Simulation summary

- GeAsSe (No. 52), (001) slab, 2 Se termination above 2 As, from the bulk band edges: HSE06 conduction band minimum below the vacuum level 3.8 eV